TiTaSiGe (Pmmm), -2% uniaxial strain along [100] by DFT-PBE → maximum first-shell Ge–neighbour separation r_max 3.051 Å, ⟨ε_⊥⟩ 0.760 %
CoVS2Br2, nanosheet by HSEsol → magnetization M 0.33 μB/atom